CoNi3SiGe (P-6m2)
functional: RPA@r2SCAN
heat of formation: -0.2 eV atom⁻¹

HfTiSb (P6̄2m, no. 189)
functional: PET-OMAD-S (machine-learned potential)
heat of formation: -0.6 eV atom⁻¹

Ba4CuAuSb2 (P4/mmm)
functional: rSCAN
heat of formation: -0.9 eV atom⁻¹

Na₂AgAuTe₂ (Ama2, no. 40)
functional: AM05
remark: doubtful: it includes the strain energy of another functional's geometry
heat of formation: -0.5 eV atom⁻¹